First-principles data

| Crystal | Symmetry | Case | Theory | Result |
|---|---|---|---|---|
| W3Ge2Si4 | C2/m, no. 12 | gallium-for-silicon substitution (next to 1 Ge, 4 Si and 5 W), Ga doping level: 6.25% | DFT-PBEsol | lattice parameter a 12.15 Å; unit-cell parameter b 4.579 Å; c-axis lattice parameter 4.593 Å; average distance from the impurity site to the 10 nearest atoms 2.661 Å; per-atom volume change ΔV/V_0 0.422 % |
| ilmenite-type CdSnO3 | - | - | DFT-r2SCAN | cell volume per atom 13.0 Å³/atom |